DFT-r2SCAN run on ZnAlF5 (C2/c) finished: mean Bader charge (Zn) = 1.56 e, mean Bader charge (Al) = 2.65 e, mean Bader charge (F) = -0.84 e
DFT-r2SCAN run on YTiF7 (P2_1/c) finished: mean Bader charge (Y) = 2.45 e, mean Bader charge (Ti) = 2.58 e, mean Bader charge (F) = -0.72 e
DFT-r2SCAN run on La3Cu4Ge4 (Immm) finished: mean Bader charge (La) = 1.48 e, mean Bader charge (Cu) = -0.20 e, mean Bader charge (Ge) = -0.91 e
r²SCAN+U run on TlMnCr2O8 (C2/m) finished: mean Bader charge (Tl) = 0.92 e, mean Bader charge (Mn) = 1.95 e, mean Bader charge (Cr) = 2.20 e, mean Bader charge (O) = -0.91 e
r²SCAN+rVV10 run on C12H24CoN18O10 (P-1) finished: mean Bader charge (Co) = 1.50 e, mean Bader charge (C) = 1.74 e, mean Bader charge (O) = -1.26 e, mean Bader charge (N) = -1.37 e, mean Bader charge (H) = 0.62 e
r²SCAN+rVV10 run on Pt2Bi3Te (P-3m1) finished: mean Bader charge (Pt) = -0.80 e, mean Bader charge (Bi) = 0.49 e, mean Bader charge (Te) = 0.13 e
DFT-r2SCAN run on Fe2IrPd (Pmmm) finished: mean Bader charge (Fe) = 0.72 e, mean Bader charge (Ir) = -0.87 e, mean Bader charge (Pd) = -0.57 e
DFT-r2SCAN run on MnPt3Cu (Cmcm) finished: mean Bader charge (Mn) = 1.06 e, mean Bader charge (Pt) = -0.46 e, mean Bader charge (Cu) = 0.31 e
r²SCAN+rVV10 run on BS (P-3m1) finished: mean Bader charge (B) = 1.12 e, mean Bader charge (S) = -1.12 e
DFT-r2SCAN run on LiH2C5O4 (P-1) finished: mean Bader charge (Li) = 0.91 e, mean Bader charge (H) = 0.39 e, mean Bader charge (C) = 0.69 e, mean Bader charge (O) = -1.28 e
DFT-r2SCAN run on Gd4O4Se3 (Amm2) finished: mean Bader charge (Gd) = 2.07 e, mean Bader charge (O) = -1.38 e, mean Bader charge (Se) = -0.92 e
r²SCAN+rVV10 run on CsBaPS4 (Pnma) finished: mean Bader charge (Cs) = 0.83 e, mean Bader charge (Ba) = 1.52 e, mean Bader charge (P) = 1.61 e, mean Bader charge (S) = -0.99 e
DFT-r2SCAN run on CrCoRh2 (I4/mmm) finished: mean Bader charge (Cr) = 0.93 e, mean Bader charge (Co) = 0.27 e, mean Bader charge (Rh) = -0.60 e
r²SCAN+rVV10 run on BaCaCdBi2 (Cmc2_1) finished: mean Bader charge (Ba) = 1.29 e, mean Bader charge (Ca) = 1.38 e, mean Bader charge (Cd) = 0.04 e, mean Bader charge (Bi) = -1.36 e
DFT-r2SCAN run on Cs2CO3 (P6_3/mmc) finished: mean Bader charge (Cs) = 0.88 e, mean Bader charge (C) = 2.30 e, mean Bader charge (O) = -1.36 e
r²SCAN+U run on Fr2MnF5 (P4/mmm) finished: mean Bader charge (Fr) = 0.95 e, mean Bader charge (Mn) = 2.02 e, mean Bader charge (F) = -0.78 e